First-principles data

We ran r2SCAN + T-matrix and Boltzmann transport on a Pt substitutional in carbon (Fd-3m, No. 227) (q = +1, S = 1/2, n_def = 1 × 10²⁰ cm⁻³, no scattering by free electrons or holes) (remark: this method missed its lab check on dopants that give free carriers; leaves out scattering by the defect's spin or reorientation; rough, as its electronic state depends on the k-points; the force constants are rough) and found that its thermal conductivity (lattice part, 200 K) is 365 W/mK, its thermal conductivity (lattice part, 400 K) is 366 W/mK and its thermal conductivity (lattice part, 600 K) is 354 W/mK.

When a C atom occupying an In lattice site in indium monoarsenide (charge state +1, free-carrier scattering neglected, defect concentration 1 × 10²⁰ cm⁻³) is calculated with HSE06 (partly with r2SCAN force constants) + T-matrix and Boltzmann transport (remark: the same calculation in r2SCAN missed its lab check on dopants that give free carriers; the defect's scattering is probably a little low; from a small supercell, whose images affect the defect strongly), the thermal conductivity (lattice part, 200 K) is 23.4 W/mK, the thermal conductivity (lattice part, 400 K) is 12.9 W/mK and the thermal conductivity (lattice part, 600 K) is 8.72 W/mK.